Yb4Bi3 (I-43d): theory against experiment

Bulk modulus
- calculated, DFT (PBEsol): 45 GPa
- calculated, DFT (PBE): 40 GPa
- lab: 32 GPa (anti-Th3P4, polycrystal, 298 K, high-pressure X-ray diffraction)

Lattice constant a
- calculated, DFT (PBEsol): 9.375 Å
- calculated, DFT (r2SCAN): 9.494 Å
- lab: 9.572 Å